crystal	space group	case	theory	remark	result
CH2NH2 on a C54 TiSi2(131) surface terminated by both Si and Ti atoms (indexed with a < b < c)	-	-	r2SCAN+rVV10//rev-vdW-DF2	the same calculation in rev-vdW-DF2 missed its lab check	formation energy relative to CH4(g), NH3(g) and H2(g) 0.06 eV
polar orthorhombic (Pca21) HfO2 with Mg on 3.12% of the cation sites and compensating vacancies on 1.56% of the O sites	-	(111) film at +2% biaxial strain, one quasi-random Hf31MgO63 cell, uniform polarization reversal through the tetragonal structure	HSE06 on r2SCAN+rVV10 geometries	the tetragonal structure is distorted	computed Eg (at the transition state) 5.86 eV
gas-phase reaction SiH2Cl2 → SiCl2 + H2	-	-	PBE0-D3(BJ)	the same calculation in ωB97M-V missed its lab check	enthalpy of activation at 298 K (one step) 293.6 kJ mol⁻¹; entropy change from reactants to transition state at 298 K and 1 bar, one step 7 J/(mol K)
MoSi2 (molybdenum silicide)	I4/mmm, #139	C11b structure, [001] tension at a constant hydrostatic pressure of 4 GPa, other stress components relaxed, stress and strain relative to the hydrostatic state	DFT (r2SCAN)	not checked against measurements; approximate; only a few wavevectors were tested	soft-phonon-limited theoretical strength (true stress) 34.3 GPa; relative elongation ΔL/L0 at the first loss of stability 10.0 %
Si(111), with one H on each top Si atom	-	reaction Si-H* + AlMe3 → Si-AlMe2* + CH4 (ligand exchange on a hydrogen-ended surface), 1.15 nm² cell	transition-state theory on HSE06-D3(BJ)//r2SCAN+rVV10 with a CCSD(T) cluster correction	not checked against measurements	log10 of the reaction rate per free site (s⁻¹) from the gas phase at 1 Torr and 100 °C -11.6; log10 of the reaction rate per free site (s⁻¹) from the gas phase at 1 Torr and 200 °C -9.1; log10 of the reaction rate per free site (s⁻¹) from the gas phase at 1 Torr and 300 °C -7.4; log10 of the reaction rate per free site (s⁻¹) from the gas phase at 1 Torr and 400 °C -6.3; log10 of the rate constant (s⁻¹) for reaction from the adsorbed state at 100 °C -5.9; log10 of the rate constant (s⁻¹) for reaction from the adsorbed state at 200 °C -2.2
Σ37 (750)[001] symmetric tilt grain boundary in bcc W	-	-	DFT (PBEsol)	the same calculation in r2SCAN missed its lab check	grain boundary energy 2.217 J/m²
Al,Ti-codoped polar orthorhombic (Pca2_1) HfO2 with Al on 6.25% and Ti on 3.12% of the cation sites and compensating vacancies on 1.56% of the O sites	-	zero stress, single Hf29Al2TiO63 SQS, homogeneous polarization switching via Pbcm, O ions crossing the cation planes	DFT (r2SCAN)	not checked against measurements	ferroelectric switching energy barrier 165.4 meV per formula unit; energy of the polarization-reversed state with respect to the starting state, for a fixed dopant arrangement 11.6 meV per formula unit; spontaneous polarization Ps (half the switched charge along c) 76.2 μC/cm²
hcp Ru	P63/mmc, #194	substitutional Ni (NiRu)	DFT (PBEsol)	this method missed its lab check	relaxation volume ΔV_rel -2.4 Å^3; dE_f/dε for biaxial strain in the (001) plane, tension positive 75 meV/%; strain derivative of the defect formation energy under uniaxial tension along [100] 28 meV/%